[r2SCAN+rVV10] amorphous Zn2SiO4, reaction Zn-O + H2 → Zn-H + H-O of one molecule with one Zn-O bond, at one 1.94 Å bond picked as typical, with the attacked Zn bonded to 4 O, and the leaving O to 1 Si and 2 Zn at angles of 101° and 134° to the bond, with the molecule beside it, before it reacts (remark: a learned potential made the glass): Bader charge of the attacked Zn = 1.35 e, Bader charge of the leaving O = -1.47 e, Bader charge of the molecule's attacking H = 0.03 e, Bader charge of the transferred H = -0.03 e